Computed values

Within r2SCAN+rVV10, CuSnF6 in P-31c is found to have an E_f of -2.38 eV atom⁻¹.
ordered ZrSe0.5S0.5 in Aem2 was studied in PBEsol, where its E_f equals -1.45 eV atom⁻¹.
Within BEEF-vdW, CoMn3 in P4/nmm (remark: doubtful: it includes the strain energy of another functional's geometry) is found to have an E_f of 0.11 eV atom⁻¹.
Within MS-PBEl, YO2 in C2/m is found to have an E_f of -3.00 eV atom⁻¹.